First-principles data

According to r²SCAN+rVV10, the (131) surface plane of LaGeBi [Cmcm, no. 63] has a specific surface energy of 0.89 J/m^2.